Simulation summary

| crystal | symmetry | case | functional | remark | result | observed |
|---|---|---|---|---|---|---|
| O6 Pb2 Sn1 Zr1 | Fm-3m, #225 | - | DFT (PBE) | - | calculated Eg^dir 2.472 eV | - |
| C1 N3 V4 | Pm-3m, #221 | - | SevenNet-l3i5 (machine-learned potential) | - | softest optical mode frequency at q = 0 (negative if unstable) -140.3 cm^-1 | - |
| Ge1 Sn1 Te4 | Cmc2₁, #36 | -0.75% biaxial strain parallel to (010) | rev-vdW-DF2 | - | distance from Sn to its farthest first-shell neighbor 3.072 Å | - |
| Al1 Nb1 O4 | P-4m2, #115 | - | vdW-DF | doubtful | reciprocal of the direction-averaged inverse hole effective mass 1.816 m₀ | - |
| Ge1 Hf1 | F-43m, #216 | fixed PbGe cell | PET-OMAD-S (machine-learned potential) | without LO-TO splitting | top zone-centre optical mode 163 cm^-1 | - |
| As3 Bi1 Ga1 In3 | Amm2, #38 | - | MACE-MPA-0 (machine-learned potential) | - | heat of formation -0.12 eV/atom | - |
| Pd | Fm-3m | - | DFT (PBE) | - | incompressibility 173 GPa | bulk modulus 180 GPa (fcc) |
| BaPbSn2O6 | Pmm2 | - | DFT (PBEsol) | - | electron effective mass 0.23 m₀ | - |